Computed values

Formula, Case, Functional, Remark, ¹⁷O quadrupolar coupling constant C_Q [MHz]
amorphous InGaZnO4, "O atom (bonded to 1 In, 1 Ga and 1 Zn at 1.84 to 2.02 Å), defect-free, quenched sample 2", LAK on r2SCAN geometries, such values missed their lab check; a learned potential made the glass, 4.97